First-principles data

HISS gives BaRuIrAs2 in I-4m2 a D(E) averaged from about 0.2 eV below to about 0.2 eV above EF of 0.310 states/eV per atom.
DD-r2SCANH predicts that BeZn4Se5 in I-4, tetragonal has a calculated minimum direct band gap of 3.327 eV.
LDA predicts that Rh2ZnIn in P4/mmm (+2% biaxial strain in the (110) plane) has a D(E) averaged from about 0.2 eV below to about 0.2 eV above EF of 0.345 states/eV per atom, an average vF of 5.775 10⁵ m/s, an elastic strain energy of 12.34 meV per atom and an average in-plane stress (tensile positive) of 6.421 GPa.
HSE06 predicts that In2Al3As3Sb2 in R3m has a lowest zone-centre optic mode frequency (negative when imaginary) of 30.65 cm^-1.
PBEsol predicts that CaPd2PAs in I4mm, tetragonal has a D(E) averaged from about 0.2 eV below to about 0.2 eV above EF of 0.367 states/eV per atom, an isotropic shear modulus μ (Hill approximation) of 40.09 GPa, an aggregate Young's modulus Y (VRH) of 107.5 GPa, an elastic constant C11 of 173.0 GPa, an elastic constant C12 of 57.63 GPa and an elastic constant C13 of 94.80 GPa.
PBEsol predicts that Sr2Sc2O5 in C2/m, monoclinic has a mean atomic volume of 14 Å³ per atom.
r²SCAN gives ZrCoNiSi2 in I-4m2 a lowest zone-centre optic mode frequency (negative when imaginary) of 163.0 cm^-1.
PBEsol gives Ni3Co2Cu in P-3m1, trigonal a net spin moment of 0.8 μB/atom.
r²SCAN predicts that MoNi3 in P63/mmc, hexagonal has a basal-plane ρe-ph at room temperature of 24.32 micro-ohm cm, an e-ph resistivity at room temperature (I ∥ c) of 100.3 micro-ohm cm, an electron-phonon coupling strength λ of 0.488 and a mean free path of electrons at room temperature of 4.282 nm.
HSE06 gives ZrNbMo in P3m1, trigonal a lowest zone-centre optic mode frequency (negative when imaginary) of 162.4 cm^-1.
HSE12 gives RbNa2Sc3S6 in Cm, monoclinic (on the lattice of RbNa2Sc3Se6) (remark: doubtful: a control may not isolate what it is meant to, or may not be quite as described) a calculated minimum direct band gap of 3.767 eV.
PET-OMAD-S (machine-learned potential) gives Sc3AlN4 in Pm-3m, cubic (-0.75% uniaxial strain along [001]) a mean atomic volume of 11 Å³ per atom.
WC predicts that PtNi2Co3 in P4/mmm, tetragonal has a D(E) averaged from about 0.2 eV below to about 0.2 eV above EF of 1.236 states/eV per atom, a spin polarisation in the vicinity of the Fermi level of -73.39 % and a maximum local spin moment of 1.742 Bohr magnetons.
revTPSS predicts that Ba3BiO in Pm-3m, cubic (remark: doubtful: it includes the strain energy of another functional's geometry) has a heat of formation of -1.6 eV atom⁻¹.
r2SCAN+D3(BJ) predicts that SbSF in Pnma, orthorhombic has a mean atomic volume of 19 Å³ per atom.
PBEsol predicts that CrIr3 in Pm-3m (+2% uniaxial strain along [111]) has a lowest zone-centre optic mode frequency (negative when imaginary) of 116.6 cm^-1.
PET-OMAD-S (machine-learned potential) gives ZnCd2Se3 in P3m1, trigonal a lowest zone-centre optic mode frequency (negative when imaginary) of 23.24 cm^-1.
r²SCAN predicts that LiPr2O3H in Immm, orthorhombic has a mean atomic volume of 12 Å³ per atom.
HSE06 gives GeZr3C3Sn in Pmm2 a D(E) averaged from about 0.2 eV below to about 0.2 eV above EF of 0.324 states/eV per atom.
PBEsol gives Mg3ZnO4 in P-6m2, hexagonal (+1% uniaxial strain along [11-20]) a lowest zone-centre optic mode frequency (negative when imaginary) of 149.4 cm^-1, a mean phonon thermal conductivity κph at a temperature of 300 K of 28.10 W/m-K, a κL perpendicular to c at room temperature of 25.62 W/m-K, a c-axis κ_lat at room temperature of 33.05 W/m-K and a direction-averaged lattice contribution to the thermal conductivity at room temperature with every element isotopically pure of 29.19 W/m-K.
PBEsol gives NiCuAs2 in P-3m1 (remark: without LO-TO splitting) a maximum zone-center phonon frequency (no LO-TO splitting) of 275 cm^-1.
evGW0@r2SCAN predicts that BS in P-3m1 has a calculated E_gap of 3.6 eV. Experimentally, BS (rhombohedral (r-BS), R-3m) has an optical gap of 3.1 eV (powder, absorption onset at 400 nm, p-type, UV-vis absorption).
LDA gives Co7Cu in Fm-3m, cubic a mean atomic volume of 10 Å³ per atom.
r²SCAN predicts that BaPdInSn2 in I4mm, tetragonal has a mean atomic volume of 27 Å³ per atom.